DFT results

[PBEsol+DMFT] Cs2MnF4 (I4/mmm): largest persistent d-electron local moment in the paramagnet = 4.917 μB, instantaneous d-shell moment (maximum over sites) = 4.925 μB
[DFT-LDA] LiTiRhGe (F-43m): average volume per atom = 13.1 Å^3/atom
[HSE06 hybrid DFT] In₃Ga₂Sb₂As₃ (Cm, monoclinic): computed band-gap energy = 0.34 eV
[TM] CdSb₂ (P3̄m1, trigonal): density of states within about 0.2 eV of the Fermi energy = 0.404 states/eV per atom, mean magnitude of the group velocity on the Fermi surface = 9.021 10⁵ m/s
[r2SCAN meta-GGA] Au₂CuSbS₄ (I4̄2m, tetragonal): average volume per atom = 22.0 Å^3/atom
[HSEsol] RbKC₂ (P1̄, triclinic): computed band-gap energy = 4.71 eV
[r2SCAN meta-GGA] LiMgCu₁₂Al₂ (Imm2, orthorhombic), +0.8% biaxial strain parallel to (010): density of states within about 0.4 eV of the Fermi energy = 0.256 states/eV per atom, strain energy E_s = 1.265 meV/atom, mean in-plane stress (negative in compression) = 2.162 GPa
[PET-OMat-S (machine-learned potential)] PdPt₃Se₈ (R3̄, rhombohedral), +0.8% biaxial strain parallel to (0001): average volume per atom = 20.5 Å^3/atom